Computed values

Rh2Ga2Sn [P-3m1] by HSE06 hybrid DFT -> average DOS within approximately ±0.2 eV of the Fermi level 0.346 states/eV per atom, Voigt–Reuss–Hill shear modulus 47.73 GPa, Hill Young's modulus EH 129.5 GPa, elastic constant C11 225.7 GPa, elastic constant C12 98.70 GPa, elastic constant C13 111.7 GPa
Cr6CSe2 [C2/m] by r2SCAN meta-GGA -> average DOS within approximately ±0.2 eV of the Fermi level 0.777 states/eV per atom
TmMn2Ge2 [I4/mmm], biaxially strained by -3% in the (110) plane by DFT (PBEsol) (remark: doubtful) -> average DOS within approximately ±0.2 eV of the Fermi level 2.325 states/eV per atom
Sc8Si [I4/mmm], on the lattice of Hf8Si by mBEEF -> average DOS within approximately ±0.2 eV of the Fermi level 1.556 states/eV per atom
In2GaP3 [Immm] by MS-PBEl -> average DOS within approximately ±0.2 eV of the Fermi level 0.523 states/eV per atom
Sr3Mg4Y [P4/mmm] by r2SCAN meta-GGA -> average DOS within approximately ±0.2 eV of the Fermi level 0.895 states/eV per atom, Voigt–Reuss–Hill shear modulus 15.27 GPa, Hill Young's modulus EH 37.95 GPa, elastic constant C11 34.75 GPa, elastic constant C12 20.20 GPa, elastic constant C13 19.22 GPa
Mo2Sn2C [P63/mmc] by DFT-LDA -> average DOS within approximately ±0.2 eV of the Fermi level 0.504 states/eV per atom
Hf3Te2 [I4/mmm] by TASK -> average DOS within approximately ±0.2 eV of the Fermi level 0.328 states/eV per atom